Computed values

| compound | symmetry | functional | shear modulus of elasticity [GPa] | Young's modulus (Y) [GPa] |
|---|---|---|---|---|
| CdIn7Ga2ON9 | P1 | r²SCAN | 58 | 154 |
| trigonal tungsten sulfide selenide (WSeS) | P-3m1 | r²SCAN+D4 | 38 | 93 |
| orthorhombic AgBS2 | Ima2 | r²SCAN+rVV10 | 26 | 68 |
| hexagonal Ir3ThB2 | P6/mmm | r²SCAN | 137 | 350 |